DFT results

GGA-PBEsol predicts that a neutral Al-on-Ti antisite defect in tetragonal Ti2MnFePt2Al2 (P-4m2, #115) (32-atom supercell, referenced to the pure elements) has a defect formation energy of 0.17 eV.